At the PET-OMAD-S (machine-learned potential) level, Cu2SiSe3 (space group #36) shows a bulk modulus B0 of 71 GPa.

According to r²SCAN, ScNiC2 (space group #129) has a bulk modulus B0 of 197 GPa.

At the GGA-PBEsol level, Ti3MoC4 (space group #139) shows a bulk modulus B0 of 297 GPa.

According to GGA-PBEsol, ScNi2InN (space group P4/mmm) has a bulk modulus B0 of 152 GPa.

According to PET-OMat-S (machine-learned potential), La2SbSe (space group Imma) has a bulk modulus B0 of 59 GPa.

At the PET-OMAD-S (machine-learned potential) level, Y2Pt3PdZn2 (space group #156) shows a bulk modulus B0 of 124 GPa.

At the r²SCAN level, LiZr4TiGe4 (space group #83) shows a bulk modulus B0 of 120 GPa.

At the HSE06 level, BeSnPBi (space group Cc) shows a bulk modulus B0 of 60 GPa.